Within AM05, Mg4Ag2Cu in R-3m is found to have a density of states within about 0.4 eV of the Fermi energy of 0.334 states/eV per atom.
Within DFT-LDA, Zn substituting for In (site 7 of 8) in In8Te3Se3S2 in Pm (1 in 16) (remark: doubtful: it includes the strain energy of another functional's geometry) is found to have a substitutional energy of 0.49 eV.
Within DFT-LDA, Pt3CuAl2 in P4/mmm is found to have a density of states within about 0.4 eV of the Fermi energy of 0.311 states/eV per atom.
A neutral Pd-on-Ge antisite in La3PdSn3Ge2 in P31m (27-atom cell) was studied in DFT-LDA, where its density of states within about 0.4 eV of the Fermi energy equals 0.568 states/eV per atom.